DFT (PBEsol) predicts that monoclinic CoNi3SiGe3 (Pm) has an average DOS within approximately ±0.2 eV of the Fermi level of 0.302 states/eV per atom. DFT-LDA gives tetragonal Zr2CN (P4/mmm) (under 8 GPa pressure) an average DOS within approximately ±0.2 eV of the Fermi level of 0.247 states/eV per atom and a ⟨vF⟩ of 8.093 10⁵ m/s. DFT-LDA gives SnPb2SiGe4 (Amm2) (-0.75% biaxial strain in the (010) plane) (remark: doubtful: the average over energy may be far from the value at the Fermi level itself, and can even change the other way) an average DOS within approximately ±0.2 eV of the Fermi level of 0.059 states/eV per atom. r2SCAN+rVV10 predicts that trigonal CoNi2Si6 (P-3m1) (biaxial ε∥ = -3%, (0001) plane) has an average DOS within approximately ±0.2 eV of the Fermi level of 0.114 states/eV per atom, an E_strain of 30.21 meV per atom and an average in-plane normal stress (+ tensile, − compressive) of -13.89 GPa. PBE+D3(BJ) gives trigonal ReSSe (P-3m1) (using the WSSe cell parameters) an average DOS within approximately ±0.2 eV of the Fermi level of 0.709 states/eV per atom. RPBE gives AlAg (P4/nmm) an average DOS within approximately ±0.2 eV of the Fermi level of 0.280 states/eV per atom and a ⟨vF⟩ of 9.806 10⁵ m/s. DFT-LDA gives rhombohedral ordered In0.6Ga0.4Sb (R3m) (biaxial ε∥ = +1.5%, (0001) plane) (remark: doubtful) an average DOS within approximately ±0.2 eV of the Fermi level of 0.037 states/eV per atom. DFT (PBE) gives PtAl2 (I4/mmm) (-3% biaxial strain in the (001) plane, other dimensions held) an average DOS within approximately ±0.2 eV of the Fermi level of 0.228 states/eV per atom, a ⟨vF⟩ of 9.483 10⁵ m/s, an E_strain of 30.56 meV per atom and an average in-plane normal stress (+ tensile, − compressive) of -11.46 GPa. DFT (PBE) predicts that B2 CoAl (using the CoFe cell parameters) (remark: doubtful) has an average DOS within approximately ±0.2 eV of the Fermi level of 0.438 states/eV per atom and a ⟨vF⟩ of 3.117 10⁵ m/s. AM05 predicts that RuCrCN (P63mc) has an average DOS within approximately ±0.2 eV of the Fermi level of 0.664 states/eV per atom. DFT-LDA gives trigonal ordered Sn0.125Ge0.25Si0.625 (P3m1) an average DOS within approximately ±0.2 eV of the Fermi level of 0.120 states/eV per atom. DFT (PBE) gives ZnWO3 (R-3c) (+1.5% uniaxial strain along [11-20], other dimensions held) an average DOS within approximately ±0.2 eV of the Fermi level of 0.420 states/eV per atom.